When Ge2HfTiO6 [Fm-3m] (on the lattice of Sn2HfTiO6) is calculated with TPSS (remark: doubtful), the hole mass (harmonic mean over directions) is 1.548 m_e.
We ran r²SCAN on SnSi2C3 [Cm] (-0.75% biaxial strain in the (001) plane) and found that its hole mass (harmonic mean over directions) is 0.445 m_e.
When InGaZnO4 [R3m] (+1.6% biaxial strain in the (0001) plane, other dimensions held) is calculated with RPBE (remark: doubtful), the hole mass (harmonic mean over directions) is 1.096 m_e.
We ran r²SCAN on orthorhombic Mg₂SnSe₃ [Immm, no. 71] and found that its hole mass (harmonic mean over directions) is 0.219 m_e, its shear modulus (Hill average) is 34.17 GPa, its Young's modulus (Hill average) is 86.15 GPa, its Poisson's ratio (Hill average) is 0.260 and its longitudinal speed of sound in a polycrystal is 4.667 km/s.
We ran LDA on monoclinic Pb₆S₃SeTe₂ [C2/m, no. 12] (remark: doubtful: the gap is so narrow that the bands may be inverted) and found that its hole mass (harmonic mean over directions) is 0.092 m_e.
When YLu3Ni4Sb4 [P-43m] (at 12 GPa) is calculated with LDA (remark: doubtful: the gap is so narrow that the bands may be inverted), the hole mass (harmonic mean over directions) is 0.285 m_e.
When zinc-blende GaN [F-43m] (+3% biaxial strain in the (110) plane) is calculated with PBE, the hole mass (harmonic mean over directions) is 0.321 m_e. When unstrained GaN (wurtzite, P63mc) is measured, the hole mass is 0.8 m_e (approximate).
When trigonal ordered GaSe₀.₇₅S₀.₂₅ [P3m1, no. 156] is calculated with LDA, the hole mass (harmonic mean over directions) is 0.256 m_e.